First-principles data

At the HSEsol level, Pb2MgZnS4 (space group Pmm2) shows a calculated band gap of 1.24 eV.
According to B1WC, RbLiCrO4 (space group P63) has a calculated band gap of 4.40 eV.
At the r²SCAN level, Cs2MgZnAg2S4 (space group C222) shows a calculated band gap of 2.67 eV.
According to HSE06, HfZr4Se5Te5 (space group P3m1) (in the HfTi4Se5Te5 lattice) has a calculated band gap of 0.00 eV.
According to HSE06+D3(BJ), C26H26Br2N2Te3 (space group P-1) has a calculated band gap of 1.45 eV.
At the M05-2X level, SiSn (space group I-4) (-0.8% biaxial strain in the (001) plane) (remark: doubtful: the step to a band edge, which was taken from another method's bands, may not hold here) shows a calculated band gap of 2.63 eV.
According to HSE06, TaWCr2C4 (space group C2/m) has a calculated band gap of 0.00 eV.
According to GW (G0W0@PBEsol), B2Cl3I3 (space group P-6) (at a pressure of 1 GPa) has a calculated band gap of 4.50 eV.
According to TASK, MgZn2HgSe4 (space group C2) has a calculated band gap of 2.12 eV.
At the HISS level, PtN2 (space group Pa-3) (+1.6% biaxial strain in the (001) plane) shows a calculated band gap of 3.01 eV.
According to HSE06, Sn4GeTe5 (space group I4/mmm) has a calculated band gap of 0.32 eV.
At the HSE06 level, silica (space group P1) shows a calculated band gap of 7.50 eV. In experiments on SiO2 (phase not stated), the band gap is 9.0 eV (indirect).
At the HSE06 level, Cd4SSe2Te (space group P2/m) shows a calculated band gap of 0.00 eV.
At the LDA level, YB6 (space group Pm-3m) (+2% biaxial strain in the (110) plane) shows a calculated band gap of 0.00 eV.
At the BEEF-vdW level, La8Sb2Te4SeS (space group C2/m) shows a calculated band gap of 0.00 eV.
At the HSE03 level, ditungsten trinitride (space group P63/mmc) (at a pressure of 3 GPa) shows a calculated band gap of 0.00 eV.
At the HSE06 level, LiNiI4 (space group P2/m) shows a calculated band gap of 0.00 eV.
According to HSE06, Ta3TiMo2Pt2 (space group I4mm) has a calculated band gap of 0.00 eV.
At the RS-DDH level, Pb2CdS2Se (space group Imm2) shows a calculated band gap of 0.84 eV.
According to HSE06, Cd2Hg2Se3S (space group Pm) has a calculated band gap of 0.75 eV.
At the LDA level, Ca2IrZnC (space group P4/mmm) (at a pressure of 15 GPa) shows a calculated band gap of 0.00 eV.
According to rev-vdW-DF2, Ta2Sn3Te10 (space group P-3m1) (+3% (0001) biaxial strain) has a calculated band gap of 0.00 eV.
According to evGW0@r2SCAN, Na6H4ClF (space group C2/m) has a calculated band gap of 7.02 eV.
At the PBEsol level, TiAg (space group Pm-3m) (in the TiCo lattice) shows a calculated band gap of 0.00 eV.